Calculated properties

crystal, symmetry, theory, result
Rb2SiS3, "C2/m, monoclinic", r2SCAN+rVV10 shifted to the HSE06 gap, static refractive index n(0) 1.89; electronic dielectric constant 3.59; index of refraction at 589 nm 1.94; double refraction at long wavelengths 0.088; birefringence value (Δn) at λ = 589 nm 0.102; Abbe value 26
CsCdInBr4, "P21/m, monoclinic", r2SCAN+rVV10, formation energy per atom -1.23 eV atom⁻¹
KPaI6, "C2/m, monoclinic", hybrid DFT (HSE06), theoretical E_g 2.47 eV
CaIrZnIn, C2/m, DFT (r2SCAN), elastic constant C44 38.9 GPa; elastic constant C55 30.7 GPa; elastic constant C66 26.8 GPa; elastic constant C15 1.0 GPa; elastic constant C25 -0.3 GPa; elastic constant C35 -13.3 GPa
Cs2LaPu3O12, C2/m, r2SCAN+U, magnetic moment per atom 0.00 Bohr magnetons per atom
KTlMgBr6, "P-31c, trigonal", r2SCAN+rVV10, electric field gradient V_zz at Mg -0.063 ×10²¹ V/m²; η of the EFG at Mg 0.00; size of the Mg NMR quadrupolar coupling C_Q 0.303 MHz; highest-frequency Mg NQR line 0.091 MHz; electric field gradient V_zz at Br 24.3 ×10²¹ V/m²; η of the EFG at Br 0.74
Y5Mg4Pd2, "Pbam, orthorhombic", DFT (r2SCAN), average Bader charge of Y 1.23 e; average Bader charge of Mg -0.18 e; average Bader charge of Pd -2.72 e
BaCuSn2, "Cmmm, orthorhombic", DFT (r2SCAN), ω_p 3.91 eV; rms band velocity at the Fermi level 6.43 ×10⁵ m/s; resistivity–mean free path product (ρλ) 22.0 ×10⁻¹⁶ Ω m²; minimum plasma frequency 2.82 eV; Drude plasma energy (maximum over directions) 4.76 eV; ρλ product along the best axis 14.9 ×10⁻¹⁶ Ω m²
Sc2Pd9Pt, "P4/mmm, tetragonal", DFT (r2SCAN), average Bader charge of Sc 1.67 e; average Bader charge of Pd -0.34 e; average Bader charge of Pt -0.26 e
Co3PaO6, "P-1, triclinic", r2SCAN+U, m_e* (DOS) 2.3 m_0; CB effective density of states at room temperature 8.8e+19 cm⁻³; splitting between the lowest CB and the next like-spin CB 1.10 eV; opposite-spin CB edge relative to the overall CB minimum 0.33 eV; effective mass of a hole (m*_h) 1.6 m_0; density-of-states mass m_d* for holes 1.3 m_0
KTlGa2Br8, "R-3, rhombohedral", r2SCAN+rVV10, K 3p electron count per atom (filled states) 6.0; K 3p-band center vs. VBM (occupied states) -11.92 eV; Tl 6s electron count per atom (filled states) 2.0; Tl 6s-band center vs. VBM (occupied states) -3.19 eV; Tl 6p electron count per atom (filled states) 0.6; Ga 4s electron count per atom (filled states) 0.9
GdFeGeO5, "Pbam, orthorhombic", r2SCAN+U, E_hull 12 meV per atom; mass per unit volume 6.62 g/cm^3
RhSnAs, "P21/c, monoclinic", DFT (r2SCAN), PDOS(E_F) of rhodium 4d orbitals per eV per atom of Rh 0.31; PDOS(E_F) of tin 5s orbitals per eV per atom of Sn 0.031; PDOS(E_F) of tin 5p orbitals per eV per atom of Sn 0.39; PDOS(E_F) of arsenic 4s orbitals per eV per atom of As 0.030; PDOS(E_F) of arsenic 4p orbitals per eV per atom of As 0.43
HfTa2Ru3, "P4/mmm, tetragonal", DFT (r2SCAN), Hf 5d electron count per atom (filled states) 2.9; occupied Hf 5d band centre relative to E_F -3.52 eV; Ta 5d electron count per atom (filled states) 3.7; occupied Ta 5d band centre relative to E_F -3.73 eV; Ru 4d electron count per atom (filled states) 7.3; occupied Ru 4d band centre relative to E_F -3.58 eV
Sc3PuS4, "R-3m, rhombohedral", DFT (r2SCAN), formation energy per atom -2.12 eV atom⁻¹
cesium hydride, "Pm-3m, cubic", r2SCAN+rVV10, average Bader charge of Cs 0.75 e; average Bader charge of H -0.75 e
ScPdIn2, "Cmcm, orthorhombic", DFT (r2SCAN), average Bader volume per Sc atom 13.2 Å^3; average Bader volume per Pd atom 23.1 Å^3; average Bader volume per In atom 22.9 Å^3
Ba3Au4Sn2, "C2/m, monoclinic", DFT (r2SCAN), ω_p 2.64 eV; rms band velocity at the Fermi level 3.51 ×10⁵ m/s; resistivity–mean free path product (ρλ) 31.2 ×10⁻¹⁶ Ω m²; minimum plasma frequency 1.28 eV; Drude plasma energy (maximum over directions) 3.50 eV; ρλ product along the best axis 18.2 ×10⁻¹⁶ Ω m²
NaScIn2F6, "R3m, rhombohedral", DFT (r2SCAN), VB1–VB2 splitting 0.12 eV
SrLaMnTiO6, "P2/c, monoclinic", r2SCAN+U, magnetic moment on the manganese atom 3.46 μ_B
Cu5Sn, "C2/m, monoclinic", DFT (r2SCAN), reflectivity for light of wavelength 450 nm 59 %; reflectivity for light of wavelength 550 nm 59 %; reflectivity for light of wavelength 633 nm 64 %; reflectivity for light of wavelength 650 nm 67 %
vacancy-ordered double perovskite cesium hexachlorotungstate(IV), -, r2SCAN+U+rVV10, m_e* (DOS) 7.1 m_0; CB effective density of states at room temperature 4.8e+20 cm⁻³; splitting between the lowest CB and the next like-spin CB 0.92 eV; effective mass of a hole (m*_h) 6.3 m_0; density-of-states mass m_d* for holes 6.0 m_0; N_V (300 K) 3.7e+20 cm⁻³
BaC2O4·2H2O, "P21/c, monoclinic", r2SCAN+rVV10, elastic constant C46 -4.7 GPa
Y3Te2Se, "I4/mmm, tetragonal", r2SCAN+rVV10, average volume per atom 27.3 Å³ per atom
NaCaBiCl6, "P-31c, trigonal", r2SCAN+rVV10, electric field gradient V_zz at Cl 8.70 ×10²¹ V/m²; η of the EFG at Cl 0.69; size of the Cl NMR quadrupolar coupling C_Q 17.2 MHz; highest-frequency Cl NQR line 9.25 MHz
CoAs2, Pbca, r2SCAN shifted to the HSE06 gap, static refractive index n(0) 4.81; electronic dielectric constant 23.1; index of refraction at 589 nm 5.40; double refraction at long wavelengths 0.130; birefringence value (Δn) at λ = 589 nm 0.516; optical absorption edge at 1 μm⁻¹ (direct transitions only) 1.25 eV
BiInS2, "R-3m, rhombohedral", r2SCAN+rVV10, electric field gradient V_zz at Bi 67.6 ×10²¹ V/m²; η of the EFG at Bi 0.00; size of the Bi NMR quadrupolar coupling C_Q 690 MHz; highest-frequency Bi NQR line 115 MHz; electric field gradient V_zz at In -0.21 ×10²¹ V/m²; η of the EFG at In 0.00
Y2Ag3Au, "P4mm, tetragonal", DFT (r2SCAN), modulus of rigidity (G) 33.5 GPa; elastic modulus 89.0 GPa; Poisson's ratio (μ) 0.33; mass per unit volume 9.14 g/cm^3; bulk modulus (K) 86.8 GPa; universal anisotropy factor A_U 1.0
Ni6AlGe, "P4/mmm, tetragonal", DFT (r2SCAN), real part of the relative permittivity at 633 nm -9.5; ε_2 at 633 nm 19
LaAg2Sn2, P4/nmm, DFT (r2SCAN), interband part of Im ε(ω) at a photon energy of 3 eV 13; interband part of Im ε(ω) at a photon energy of 5 eV 6.1
Ba2InSbTe5, "Pnma, orthorhombic", r2SCAN+rVV10, Ba 5p electron count per atom (filled states) 6.0; Ba 5p-band center vs. VBM (occupied states) -13.11 eV; In 5s electron count per atom (filled states) 1.1; In 5s-band center vs. VBM (occupied states) -5.89 eV; In 5p electron count per atom (filled states) 1.8; Sb 5s electron count per atom (filled states) 1.9
Hf2FeNi9, P4/mmm, DFT (r2SCAN), theoretical SOC-corrected band gap 0.00 eV